Computed values

Task: estimate the PBEsol result for substitutional antimony on the silver site (Sb_Ag) in AgBa2O3 [No. 71] (1 out of 5).
Answer: near-Fermi-level density of states (DOS, window half-width ≈ 0.4 eV) 0.112 states/eV per atom

Q: What does PET-OMat-S (machine-learned potential) give for a (010)-oriented CMo2 surface [No. 58] (film 5.2 angstroms in thickness)?
A: The surface energy per unit area is 2.76 J m⁻².

Q: What does LDA give for a neutral phosphorus vacancy (V_P) (3-fold site) in CaP4 [No. 14] (30 atoms/cell)?
A: The net magnetic moment of the simulation cell (spin only) is 0.996 μ_B and the largest atomic spin magnetic moment is 0.463 μ_B.

Q: What does HSE06 give for AsP6Sb [No. 146]?
A: The bulk modulus is 39 GPa.

Task: estimate the HSE06+D3(BJ) result for a sheet of ZnSnO3 [R3m] (1 layer) (remark: doubtful).
Answer: VBM depth below vacuum 6.20 eV

Task: estimate the LDA result for the (11-20) surface of KHS [R3m] (9.8 Å film).
Answer: calculated energy gap 2.88 eV

Task: estimate the PET-OMat-S (machine-learned potential) result for a neutral yttrium vacancy (V_Y) in BaP2Pt2Y [No. 164] (24-atom simulation cell, with respect to the elemental phases).
Answer: defect formation enthalpy ΔH_f 4.64 eV

Task: estimate the HSE06+D3(BJ) result for substitutional silicon on the selenium site (Si_Se) (site 4 of 4) in 4Ha-NbSe2 (12.5% Si doping).
Answer: near-Fermi-level density of states (DOS, window half-width ≈ 0.4 eV) 0.470 states/eV per atom

Q: What does HSE06 give for substitutional copper on the silver site (Cu_Ag) in AgAuF6 [No. 149] (1 out of 6)?
A: The energy of substitution is -0.09 eV.

Q: What does rVV10 give for substitutional phosphorus on the sulfur site (P_S) (site 5 of 7) in S7Ta2TeW2 [No. 156] (1 out of 21)?
A: The near-Fermi-level density of states (DOS, window half-width ≈ 0.4 eV) is 0.378 states/eV per atom.

Q: What does r2SCAN-L give for substitutional hafnium on the zirconium site (Hf_Zr) in As2NbSi2Zr [No. 99] (1 out of 4)?
A: The near-Fermi-level density of states (DOS, window half-width ≈ 0.4 eV) is 0.280 states/eV per atom.

Task: estimate the PBEsol result for N7Nb4TaV2 [No. 187].
Answer: bulk modulus 341 GPa

Q: What does rMS-RPBEl give for a (101)-oriented NiPTa4 surface [No. 124] (film 7.6 angstroms in thickness) (remark: doubtful: it includes the strain energy of another functional's geometry)?
A: The surface energy per unit area is 2.58 J m⁻².

Q: What does HSE06 give for a (100)-oriented AsF5ORb2 surface [No. 107] (film 11.8 angstroms in thickness)?
A: The EA is 1.93 eV.

Q: What does PBEsol give for substitutional arsenic on the phosphorus site (As_P) (site 1 of 2) in Al2P4Sr3 [No. 15] (1 out of 16)?
A: The calculated largest eigenvalue gap in the neighborhood of the Fermi level is 1.204 eV and the calculated highest occupied to lowest unoccupied eigenvalue gap is 1.204 eV.

Q: What does HSE12s give for a neutral nitrogen vacancy (V_N) in CN4Sc5 [No. 87] (30 atoms/cell) (remark: doubtful: the average over energy may be far from the value at the Fermi level itself, and can even change the other way)?
A: The near-Fermi-level density of states (DOS, window half-width ≈ 0.4 eV) is 0.058 states/eV per atom.